First-principles data

amorphous SiO2 with 4.1 OH per nm², C atom (in a molecule with no bond to the surface; bonded to 2 H, N and C; one of 4 alike) of intact adsorbed SiH2(NEt2)2, coverage 0.69 per nm² / HSE06 ΔSCF on r2SCAN+rVV10 geometries (remark: its lab check passed, but had no case like this; one small patch, and a learned potential made the glass; the surface is metastable, as it has a lower form) / C 1s core-level binding energy (CLBE, from the surface's pre-adsorption vacuum level, aligned to one measured peak) 291.04 eV